Calculated properties

Bi6Te5Se (P3m1), neutral Bi vacancy (site 6 of 6), 36-atom cell
functional: PBE+D3(BJ)
mean radial displacement of the defect's first coordination shell (positive outward): -0.419 Å
largest displacement magnitude among host-lattice atoms: 0.430 Å

TaC (P63/mmc), neutral Ta vacancy, 32-atom cell
functional: PBE
mean radial displacement of the defect's first coordination shell (positive outward): 0.051 Å
largest displacement magnitude among host-lattice atoms: 0.109 Å

Mo2SeTe3 (P3m1), neutral Se-on-Mo antisite (next to 3 Se and 3 Te), 24-atom cell
functional: rev-vdW-DF2
mean radial displacement of the defect's first coordination shell (positive outward): 0.177 Å
largest displacement magnitude among host-lattice atoms: 0.251 Å

Mg3ZnS4 (Cmmm, #65), neutral Zn monovacancy, 32-atom cell
functional: PBEsol
mean radial displacement of the defect's first coordination shell (positive outward): 0.098 Å
largest displacement magnitude among host-lattice atoms: 0.103 Å

YSc2InN4 (I-4m2, #119), neutral N monovacancy (next to 1 In, 3 Sc and 2 Y), 32-atom cell
functional: PBE
mean radial displacement of the defect's first coordination shell (positive outward): 0.041 Å
largest displacement magnitude among host-lattice atoms: 0.183 Å

IrCoSi2 (P21), neutral Ir vacancy, 32-atom cell
functional: PBEsol
mean radial displacement of the defect's first coordination shell (positive outward): -0.089 Å
largest displacement magnitude among host-lattice atoms: 0.217 Å

Sc3InN4 (Cmmm, #65), neutral Sc monovacancy (site 2 of 2), 32-atom cell
functional: PBEsol
mean radial displacement of the defect's first coordination shell (positive outward): 0.140 Å
largest displacement magnitude among host-lattice atoms: 0.152 Å

Pb3ZrTi2O9 (Cm, #8), neutral Zr-on-Ti antisite (5-fold site), 30-atom cell
functional: PBEsol
mean radial displacement of the defect's first coordination shell (positive outward): 0.105 Å
largest displacement magnitude among host-lattice atoms: 0.323 Å